Ta₂LiNaS₄ (space group P3̄m1, trigonal), under biaxial strain of -0.5% in the (0001) plane
functional: PBEsol
cell volume per atom: 16.2 Å^3/atom